DFT results

Ca2BiNbO6 [#12], uniaxial strain ∥ [010]: -1% by DFT (PBEsol) → mean electron mass 0.47 electron masses
BaMgCu2P2 [#164], biaxially strained by -3% in the (10-10) plane by DFT (PBEsol) → theoretical band gap 0.0 eV
Pb2CdBr6 [#162] by mBEEF (remark: doubtful: it includes the strain energy of another functional's geometry) → energy of formation -1.1 eV per atom
C5H5BrIN [P21/m] by rVV10 (remark: without LO-TO splitting) → top optical phonon 3154 cm⁻¹
C12H10AgN12 [#2] by r2SCAN+D3(BJ) → energy of formation 0.1 eV per atom
rock-salt calcium oxide [#225], (110) plane strained biaxially by -3.6%, remaining dimensions unchanged by HSE12 → theoretical smallest direct gap 6.102 eV, hole mass (harmonic mean over directions) 0.826 m_e, energy relative to the unstrained cell 35.13 meV/atom, mean in-plane stress, positive in tension -12.35 GPa [observed: unstrained CaO (NaCl type, Fm-3m): smallest direct gap = 6.88 eV (single crystal, 2 K, direct gap at X point)]
Zn2Ga3AlO8 [R-3m], +5.4% shear strain between [1-100] and [0001] by r2SCAN meta-GGA → mean distance to the nearest neighbour 1.946 Å, shortest distance from Ga to its first shell of neighbours 1.967 Å, longest distance from Ga to its first shell of neighbours 2.021 Å
Hf6RuRh [I4/mmm] by PET-OMat-S (machine-learned potential) → elastic constant C44 67.11 GPa, Poisson's ratio (Hill average) 0.305, longitudinal speed of sound in a polycrystal 3.938 km/s, transverse speed of sound in a polycrystal 2.084 km/s, elastic Debye temperature 257.1 K